| crystal | symmetry | theory | result |
|---|---|---|---|
| tetragonal intermetallic TiNbWZn | #99 | r2SCAN meta-GGA | average partial charge on titanium by Bader partitioning 1.21 e; average partial charge on niobium by Bader partitioning 0.64 e; average partial charge on tungsten by Bader partitioning -1.04 e; average partial charge on zinc by Bader partitioning -0.81 e |
| rhombohedral CuMnIn4S8 (copper manganese indium sulfide) | #160 | r2SCAN meta-GGA | average partial charge on copper by Bader partitioning 0.63 e; average partial charge on manganese by Bader partitioning 1.34 e; average partial charge on indium by Bader partitioning 1.43 e; average partial charge on sulfur by Bader partitioning -0.96 e |
| monoclinic Ca2PdSnO6 (calcium palladium tin oxide) | #14 | r2SCAN meta-GGA | average partial charge on calcium by Bader partitioning 1.60 e; average partial charge on palladium by Bader partitioning 1.52 e; average partial charge on tin by Bader partitioning 2.54 e; average partial charge on oxygen by Bader partitioning -1.21 e |
| Y2AlTe | Cmcm | r2SCAN+rVV10 | average partial charge on yttrium by Bader partitioning 1.54 e; average partial charge on aluminum by Bader partitioning -1.57 e; average partial charge on tellurium by Bader partitioning -1.51 e |
| orthorhombic Y2Pd3Ge5 (yttrium palladium germanide) | #72 | r2SCAN meta-GGA | average partial charge on yttrium by Bader partitioning 1.74 e; average partial charge on palladium by Bader partitioning -0.82 e; average partial charge on germanium by Bader partitioning -0.21 e |
| tetragonal intermetallic HfIrPt2 | #123 | r2SCAN meta-GGA | average partial charge on hafnium by Bader partitioning 1.96 e; average partial charge on iridium by Bader partitioning -0.62 e; average partial charge on platinum by Bader partitioning -0.67 e |
| orthorhombic Cd4PoSe3 | #25 | r2SCAN+rVV10 | average partial charge on cadmium by Bader partitioning 0.73 e; average partial charge on polonium by Bader partitioning -0.51 e; average partial charge on selenium by Bader partitioning -0.81 e |
| hexagonal Lu8Te (lutetium telluride) | #189 | r2SCAN meta-GGA | average partial charge on lutetium by Bader partitioning 0.21 e; average partial charge on tellurium by Bader partitioning -1.66 e |
| orthorhombic MgCO3 | #62 | r2SCAN meta-GGA | average partial charge on magnesium by Bader partitioning 1.78 e; average partial charge on carbon by Bader partitioning 2.40 e; average partial charge on oxygen by Bader partitioning -1.39 e |
| CuPd4Se8 | F-43m | r2SCAN meta-GGA | average partial charge on copper by Bader partitioning 0.46 e; average partial charge on palladium by Bader partitioning 0.33 e; average partial charge on selenium by Bader partitioning -0.22 e |
| rhombohedral KTl2BiCl6 (potassium thallium bismuth chloride) | #146 | r2SCAN+rVV10 | average partial charge on potassium by Bader partitioning 0.86 e; average partial charge on thallium by Bader partitioning 0.77 e; average partial charge on bismuth by Bader partitioning 1.77 e; average partial charge on chlorine by Bader partitioning -0.69 e |
| In2Te5(I) | Cc | r2SCAN+rVV10 | average partial charge on indium by Bader partitioning 0.81 e; average partial charge on tellurium by Bader partitioning -0.33 e |